Calculated properties

GGA-PBE run on Cd1 La2 Pb1 [Amm2] finished: electronic DOS in a window of about ±0.2 eV centered on the Fermi energy = 1.387 states/eV per atom, ⟨v_F⟩ = 1.802 10⁵ m/s
LDA run on tantalum(IV) telluride, atomically thin sheet finished: electronic DOS in a window of about ±0.2 eV centered on the Fermi energy = 1.006 states/eV per atom, average in-plane Young's modulus of the sheet = 66.56 N/m
WC run on C3 Ge1 Si3 Sn1 [Pm], biaxially strained by -1.6% in the (010) plane finished: electronic DOS in a window of about ±0.2 eV centered on the Fermi energy = 0.061 states/eV per atom
GGA-PBEsol run on Ga2 Na2 S3 Se1 [Pm] finished: electronic DOS in a window of about ±0.2 eV centered on the Fermi energy = 0.122 states/eV per atom
GGA-PBE run on MnFePtNi [Pmmm], +1% biaxial strain in the (001) plane finished: electronic DOS in a window of about ±0.2 eV centered on the Fermi energy = 1.083 states/eV per atom, ⟨v_F⟩ = 2.928 10⁵ m/s, electron spin polarization in an energy window around E_F = -43.44 %, largest atomic spin magnetic moment = 3.359 μB, energy relative to the unstrained structure = 1.526 meV atom⁻¹, avg. in-plane stress (+ = tension) = 1.905 GPa
GGA-PBE run on Nb1 S1 Se1, atomically thin sheet, +0.5% in-plane biaxial strain finished: electronic DOS in a window of about ±0.2 eV centered on the Fermi energy = 0.946 states/eV per atom, energy relative to the unstrained structure = 0.614 meV atom⁻¹, mean in-plane 2D stress (positive = tensile) = 0.647 N/m
rev-vdW-DF2 run on As1 Ni2 P1 Se6 [Cm], biaxially strained by -2.4% in the (001) plane finished: electronic DOS in a window of about ±0.2 eV centered on the Fermi energy = 0.699 states/eV per atom, energy relative to the unstrained structure = 11.31 meV atom⁻¹, avg. in-plane stress (+ = tension) = -3.707 GPa
PBEsol+SOC run on Ge1 In1 Pd2 [C222], at a pressure of 10 GPa finished: electronic DOS in a window of about ±0.2 eV centered on the Fermi energy = 0.465 states/eV per atom, ⟨v_F⟩ = 5.944 10⁵ m/s
r²SCAN run on HfTaSi2 [Cmmm] finished: electronic DOS in a window of about ±0.2 eV centered on the Fermi energy = 0.441 states/eV per atom, ⟨v_F⟩ = 5.602 10⁵ m/s
r²SCAN run on C1 N1 V1 Zr1 [P4/mmm] (remark: doubtful) finished: electronic DOS in a window of about ±0.2 eV centered on the Fermi energy = 0.605 states/eV per atom, ⟨v_F⟩ = 4.086 10⁵ m/s, shear modulus (VRH average) = 180.2 GPa, modulus of elasticity (Hill average) = 442.2 GPa, elastic stiffness c11 = 557.4 GPa, elastic stiffness c12 = 195.9 GPa
WC run on AuZn [Pm-3m], on the lattice of CuZn finished: electronic DOS in a window of about ±0.2 eV centered on the Fermi energy = 0.205 states/eV per atom, ⟨v_F⟩ = 15.14 10⁵ m/s
PBE+D3(BJ) run on Nb2SSe3 [P3m1] finished: electronic DOS in a window of about ±0.2 eV centered on the Fermi energy = 0.913 states/eV per atom
r²SCAN run on Ga1 Si1 [P63mc], at a pressure of 2 GPa finished: electronic DOS in a window of about ±0.2 eV centered on the Fermi energy = 0.359 states/eV per atom, ⟨v_F⟩ = 9.593 10⁵ m/s
TPSS run on PbSi3C2Ge2 [P3m1] finished: electronic DOS in a window of about ±0.2 eV centered on the Fermi energy = 0.187 states/eV per atom
GGA-PBE run on CoFe [Cmmm] finished: electronic DOS in a window of about ±0.2 eV centered on the Fermi energy = 0.856 states/eV per atom, ⟨v_F⟩ = 3.718 10⁵ m/s, electron spin polarization in an energy window around E_F = -64.85 %, largest atomic spin magnetic moment = 2.589 μB; vs experiment: CoFe (Pm-3m): ordered moment = 2.8 μB (for Fe, ordered alloy, approximate, neutron diffraction and magnetization)
LDA run on C1 Ge3 Sn4 [P-43m] (remark: doubtful) finished: electronic DOS in a window of about ±0.2 eV centered on the Fermi energy = 0.123 states/eV per atom